Computed values

Calculations on I4 K2 Pt1 (No. 123) with PBEsol (remark: doubtful) yield a long-wavelength index of refraction (isotropic average) of 1.904.